DFT results

With ωB97M-V//ωB97X-D3(BJ), we obtain for gaseous In(MeCp) (name: (methylcyclopentadienyl)indium) (remark: more diffuse functions might bind the anion more; the ion is at best metastable) a In 5p share of the extra electron's orbital in the relaxed anion of 91 %, a C 2p share of the extra electron's orbital in the relaxed anion of 5 % and a root-mean-square radius of the extra electron's orbital in the relaxed anion of 3.2 Å.
With RPBE//rev-vdW-DF2, we obtain for the transfer of one CH$_3$CH(CH$_2$)CH$_3$ ligand from adsorbed Al(CH$_3$CH(CH$_2$)CH$_3$)2Cl to the Al/Ni-terminated NiAl(110) surface to leave adsorbed Al(CH$_3$CH(CH$_2$)CH$_3$)Cl an activation barrier from the adsorbed reactant of 0.27 eV and an energy of the transition state relative to the gas-phase reactant of 0.37 eV.
With HSE06+rVV10 on r²SCAN+rVV10 geometries, we obtain for W adatom on free-standing O-doped 1H-MoS$_2$ monolayer (one upper-face S replaced by O) (remark: the same calculation in r2SCAN+rVV10 missed its lab check; the atom pulls one of the sheet's from its place; a lower state that displaces an atom of the sheet isn't counted) a binding energy (at its deepest site, against the free atom, positive if bound) of 4.42 eV and an energy relative to an adatom on the pristine sheet (at its deepest site) of -2.58 eV.
Calculations on a Zn atom (bonded to 4 O; 2.56 Å from the defect) at an O vacancy (charge 0; the missing O was bonded to 1 Ga and 2 Zn; nearest metals Ga at 1.5 Å, Zn at 1.6 Å, Zn at 2.6 Å, Ga at 2.9 Å and Zn at 3.7 Å) in amorphous indium gallium zinc oxide with an atomic ratio of In:Ga:Zn = 1:3:6 with LAK on r²SCAN geometries (remark: such values missed their lab check; a learned potential made the glass; includes a lasting rearrangement of the glass) yield a quadrupole coupling C_Q of ⁶⁷Zn of -33.0 MHz.
With ωB97M-V/C-PCM//B3LYP-D4, we obtain for the aqueous reaction Si(NH2)3(OSiH3) + H3PO4 → Si(NH2)3(OP(O)(OH)2) + SiH3(OH) (undissociated molecules at 1 mol/L in pure water, no explicit solvent) (remark: checked against only a few measurements) a Gibbs energy of reaction at 25 °C of -14.1 kJ/mol.
Calculations on an O atom (bonded to 1 In and 2 Ga; 3.31 Å from the defect) at an O vacancy (charge +2; the missing O was bonded to 2 In and 2 Ga; nearest metals Ga at 2.2 Å, In at 2.6 Å, In at 2.7 Å, Ga at 2.7 Å and Ga at 3.4 Å) in amorphous In-Ga-O with In:Ga = 2:1 with r2SCAN (remark: such values missed their lab check; a learned potential made the glass) yield a quadrupole coupling C_Q of ¹⁷O of 4.08 MHz and a field-gradient asymmetry η of 0.50.
Calculations on the reaction Si-O + NH3 → Si-NH2 + H-O of one molecule with one Si-O bond in methylated silica glass (SiCOH) with three Si atoms per methyl group (simulation cell Si$_{30}$C$_{10}$O$_{55}$H$_{30}$) (search over bonds of this kind, lowest result) with r²SCAN+rVV10 (remark: this method missed its lab check on reaction energies; the glass is a bond-switching model) yield a reaction energy (from the free gas and the empty glass, negative if favourable) of -0.20 eV.
Calculations on phosphorus-doped Si$_3$Ge (space group P-4m2) at a dopant concentration of 1.5×10²¹ cm⁻³ (12.5% of the germanium sites) (atomically ordered alloy, neutral dopants on a regular lattice, r2SCAN cell of the dopant-free crystal, SOC off) with r2SCAN (remark: not checked against measurements) yield a number of free electrons per dopant of 1.
With r²SCAN+rVV10, we obtain for one Ne atom on free-standing monolayer h-BN with a four-atom hole (one N and its three neighbours) whose 6 rim atoms each carry one H (at the transition state for passing through) a calculated gap between the filled and empty levels at Γ (in a periodic sheet of 74 atoms) of 5.08 eV.
Calculations on a C atom (in C2H3O2; bonded to 3 H and C) of reacted acetic acid (split into C2H3O2 (on Hf) and H (on O)) on amorphous HfO$_2$ with 6.7 F atoms/nm² (θ = 0.84 nm⁻²) with PBEsol ΔSCF on r²SCAN+rVV10 geometries (remark: not checked against measurements; one small patch, and a learned potential made the glass; the surface is metastable, as it has a lower form; other products may be lower) yield a core-level C 1s binding-energy shift (relative to C bonded to 3 H and C in gaseous AcOH) of -0.50 eV.
Calculations on the fifth transition state in the aqueous cleavage of the Si-N bond of Si(NH2)3-N(CH3)2 (a cluster model of SiCN) by water (helped by H3PO4) (3 further explicit waters, etchant at 1 mol/L, associative path; at this point: H transfer) with B3LYP-D4/C-PCM yield a Si-N distance (bond to the leaving group) of 1.990 Å and a magnitude of the imaginary frequency of 918 cm-1.
Calculations on a nearest-neighbor $\mathrm{V_{Al}}$–$\mathrm{H_{i}}$ pair in wurtzite aluminium nitride (charge +1, spin 3/2, about Cs symmetry, nucleus: N with 3 Al at 1.88 to 1.90 Å, with the most spin, mean of 3 alike) with PBEsol on HSE06 geometries (remark: a state with opposed spins is lower; the ground state is unsure) yield an isotropic ¹⁴N hyperfine coupling a of 6.13 MHz, an axial ¹⁴N hyperfine coupling b (A∥ = a + 2b) of 10.8 MHz, a quadrupole coupling eQVzz/h of ¹⁴N of 4.94 MHz and a net spin on the atom (in its Voronoi cell) of 0.723 electrons.